HSE06 hybrid DFT gives substitutional Ga on the Sn site (Ga_Sn) in S₂Se₂SnZr (P3m1) (sublattice concentration 1/4) a theoretical maximum bandgap in the neighbourhood of the Fermi energy of 0.959 eV and a theoretical electronic gap between occupied and empty levels of 0.000 eV.

DFT (PBE) predicts that Ga substituting for Al in Nb2AlC MAX phase (P63/mmc) (12.5% Ga) has an average DOS within approximately ±0.4 eV of the Fermi level of 0.372 states/eV per atom.

Stillinger-Weber (force field) predicts that HgSeTeZn (R3m) has a wavenumber of the lowest-lying optical phonon at the Brillouin zone centre (negative if imaginary) of 57.67 cm^-1.

DFT-LDA gives the sodium ferrite(112̄0) surface (R3̄m) (8.6 Å thick film) a work function φ of 3.4 eV.

DFT (PBE) predicts that the CrSi2-type tantalum digermanide(0001) surface (9.0 Å thick film) has a work function φ of 4.3 eV.

HSE06 hybrid DFT gives the (100) face of Cs₂CuNbSe₄ (cesium copper niobium selenide) (Fddd) (5.7 Å thick film) a theoretical smallest valence-to-conduction band gap at the same k-point of 1.226 eV.

rev-vdW-DF2 predicts that SSeTi (P3̄m1) (remark: doubtful) has an average DOS within approximately ±0.4 eV of the Fermi level of 0.339 states/eV per atom.

DFT-LDA predicts that hcp Y (P63/mmc) has an average DOS within approximately ±0.4 eV of the Fermi level of 1.643 states/eV per atom.

DFT (PBE) gives the antifluorite sodium selenide(110) surface (14.5 Å thick film) a VBM depth below vacuum of 4.6 eV.

SCAN predicts that the (11-20) surface of Mg2PBr (R3m) (12.7 Å film) (remark: doubtful: it includes the strain energy of another functional's geometry) has a specific surface energy of 0.4 J/m2.

DFT (PBEsol) gives Hf2TiN3 (C2/m) a lattice constant a of 5.411 Å, a unit-cell parameter b of 9.362 Å, a lattice parameter c of 3.128 Å, a volumetric mass density of 11.47 g/cm³, an average nearest-neighbour interatomic distance of 2.194 Å and an average distance between Ti and its 6 nearest neighbours of 2.199 Å.

r2SCAN meta-GGA gives the (001) face of Ti₂NbN₃ (titanium niobium nitride) (Immm) (18.2 Å thick film) (remark: doubtful: it includes the strain energy of another functional's geometry) a specific surface energy of 2.8 J/m2.

r2SCAN+rVV10+SOC predicts that a neutral Pd antisite on the Ge site (Pd_Ge) (next to 6 Ni and 2 Si) in Ge₄Ni₇PdSi₄ (Pm) (32-site supercell) has an average DOS within approximately ±0.4 eV of the Fermi level of 0.305 states/eV per atom.

PW91 gives the B1 lead telluride(001) surface (12.9 Å thick film) (remark: doubtful: the k-points may have missed a band edge, or a crossing of bands) an E_vac − E_CBM of 3.3 eV. When PbTe (cubic, Fm-3m) is measured, the electron affinity is 4.6 eV (298 K).

DFT (PBE) predicts that N substituting for O (site 3 of 4) in Mg6ZnO7 (R-3m) (14.3% N) (remark: doubtful: the moment doesn't fit the electron count, so bands are partly filled on this k-mesh) has a total spin magnetic moment of the cell of 0.802 μ_B and a largest on-site spin moment of 0.544 μ_B.

DFT (PBEsol) gives PbSSeSn (R3m) a shear modulus (VRH average) of 32.37 GPa, a Hill-averaged Young's modulus of 81.77 GPa, an elastic stiffness coefficient c11 of 98.40 GPa, an elastic stiffness coefficient c12 of 29.21 GPa, an elastic stiffness coefficient c13 of 44.87 GPa and an elastic stiffness coefficient c33 of 82.86 GPa.